Computed values

1. Zr2W (C2/m), on the lattice of Ti2W: DFT (PBEsol) average nearest-neighbor distance ⟨dNN⟩ 2.675 Å, average distance from the Zr site to the atoms in its nearest-neighbour shell 2.937 Å
2. Mg3Sn2Se5 (R-3m), in the unit cell of Mg3Zn2Se5: DFT (r2SCAN) average nearest-neighbor distance ⟨dNN⟩ 2.663 Å, avg. NN distance at the Sn site (6 neighbors) 2.841 Å
3. CdGa4P4Se (R3m), in the unit cell of CdAl4P4Se: DFT (r2SCAN) average nearest-neighbor distance ⟨dNN⟩ 2.396 Å, avg. NN distance at the Ga site (4 neighbors) 2.387 Å
4. TlHfS2Cl (P21/m), +3% strain along [010], no Poisson relaxation: DFT (r2SCAN) average nearest-neighbor distance ⟨dNN⟩ 2.635 Å, min. S–1NN distance 2.522 Å, distance from S to its farthest first-shell neighbor 2.630 Å
5. ZrSn3S8 (R-3m), in the unit cell of ZrSn3Se8: r2SCAN+D3(BJ) average nearest-neighbor distance ⟨dNN⟩ 2.613 Å, avg. NN distance at the S site (3 neighbors) 2.616 Å
6. Heusler HfPd2Sn (Fm-3m), ε_biax = +1.6% in the (001) plane, all other strains zero: DFT (r2SCAN) average nearest-neighbor distance ⟨dNN⟩ 2.871 Å, min. Hf–1NN distance 2.871 Å, distance from Hf to its farthest first-shell neighbor 2.871 Å
7. Ta2Ni3Ir (R-3m), in the unit cell of Ta2CoNi3: DFT (r2SCAN) average nearest-neighbor distance ⟨dNN⟩ 2.498 Å, avg. NN distance at the Ir site (6 neighbors) 2.378 Å
8. Al4NP2Bi (Pmm2), in the unit cell of Ga4NP2Bi: DFT (r2SCAN) average nearest-neighbor distance ⟨dNN⟩ 2.268 Å, average distance from the Al site to the atoms in its nearest-neighbour shell 2.227 Å
9. Ti4C3 (C2/m), in the unit cell of V4C3: DFT (r2SCAN) average nearest-neighbor distance ⟨dNN⟩ 2.013 Å, average distance from the Ti site to the atoms in its nearest-neighbour shell 2.050 Å
10. CdI2-type SnSe2, strained +3% in shear between [11-20] and [1-100]: HSE06+D3 average nearest-neighbor distance ⟨dNN⟩ 2.678 Å, min. Sn–1NN distance 2.678 Å, distance from Sn to its farthest first-shell neighbor 2.721 Å
11. In3Zn2Sn (P4/mmm), on the lattice of Mg3Zn2Sn: DFT (r2SCAN) average nearest-neighbor distance ⟨dNN⟩ 2.894 Å, average distance from the In site to the atoms in its nearest-neighbour shell 2.845 Å
12. 2H-TaSe2 (P63/mmc), +3.38% shear strain between [1-100] and [0001]: r2SCAN+D3(BJ) average nearest-neighbor distance ⟨dNN⟩ 2.588 Å, min. Se–1NN distance 2.588 Å, distance from Se to its farthest first-shell neighbor 2.595 Å